Computed values

## V2Nb3MoC4 (space group P3m1)
PBEsol results
net spin moment: 0.04 μB per atom

## Fe3 Ni5 (space group P4/mmm), at a pressure of 9 GPa
r2SCAN results
net spin moment: 1.45 μB per atom

## As2 Cr1 (space group Pnn2)
PBEsol results
net spin moment: 0.00 μB per atom

## Fe2 Ga1 La1 (space group P63/mmc), lattice parameters set to LaFe2Si values
PBEsol results
net spin moment: 0.40 μB per atom

## L12 Fe3Pt, +0.5% biaxial strain parallel to (111)
OFR2 results
net spin moment: 2.16 μB per atom
experimental value: unstrained Fe3Pt (Cu3Au (L1_2) type, ordered, Pm-3m): saturation moment per atom 2.2 μB (extrapolated to 0 K, magnetization)

## Ba2MnNbO6 (space group Fm-3m), spins alternating (111) planes
AM05+SOC results
net spin moment: 0.00 μB per atom

## Al1 Mn1 (space group Pm-3m)
PBEsol results
net spin moment: 0.93 μB per atom

## EuSrTi2O6 (space group I-42m), at 4 GPa
r2SCAN results
net spin moment: 0.69 μB per atom

## L12 Ni3Fe (space group Pm-3m)
HSE06 results
net spin moment: 1.52 μB per atom
experimental value: saturation moment per atom 1.2 μB (Cu3Au type, ordered, approximate)

## Ba2 Fe3 O5 (space group Cmmm), lattice parameters set to Ba2Cu3O5 values
PBEsol results
net spin moment: 0.94 μB per atom

## Al6 Co3 Ni2 Rh1 (space group I4/mmm)
PBEsol results
net spin moment: 0.07 μB per atom

## ordered FeCo2Si1.5Ge0.5 (space group Pmm2), under uniaxial strain of -2% in the [001] direction
r2SCAN results
net spin moment: 0.61 μB per atom

## C2 Fe2 Sm1 (space group I4/mmm), +3% biaxial strain parallel to (100)
v2-sregTM results
net spin moment: 1.05 μB per atom

## RbCrVCl6 (space group P312)
v2-sregTM results
net spin moment: 0.67 μB per atom

## Fe1 Hf3 Rh2 (space group P4/mmm), +1.2% biaxial strain parallel to (001)
PBEsol results
remark: doubtful
net spin moment: 0.11 μB per atom

## Al2 Co1 Cu1 Ir2 Ti2 (space group P-4m2), parallel magnetic moments
PBEsol results
net spin moment: 0.16 μB per atom